DFT results

Task: estimate the PBEsol+D3(BJ) result for GeSe12Si3Sn2 (No. 1) (remark: doubtful: it includes the strain energy of another functional's geometry).
Answer: energy relative to the composition-weighted average of SnGe2Se6 and SnSi2Se6 in their C2/c forms -0.634 meV per atom